First-principles data

When a free-standing 2D crystal of PtSSe (P-3m1) (3 ML) is calculated with revPBE (remark: doubtful), the electron affinity is 5.12 eV.
When the (001) facet of lanthanum orthotantalate (LaTaO4) (C2/m) (14.2 Å slab) is calculated with PBEsol, the mean distance to the nearest neighbour is 2.004 Å, the distance between the film's outermost nuclei is 12.84 Å and the shortest distance between two atoms is 1.834 Å.
We ran PBE on ordered Mg0.75Zn0.25Ge0.5Si0.5N2 (P1) and found that its density is 4.130 g/cm³, its mean distance to the nearest neighbour is 1.868 Å, its lattice constant a is 5.134 Å, its lattice constant b is 5.409 Å, its lattice constant c is 6.542 Å and its mean distance from Mg to its 4 nearest neighbours is 2.106 Å.
We ran r2SCAN on Nb substituting for V in VCr2O6 (P42/mnm) (1 in 4) and found that its net spin moment of the cell is 20 μB and its largest spin moment on one atom is 2.456 μB.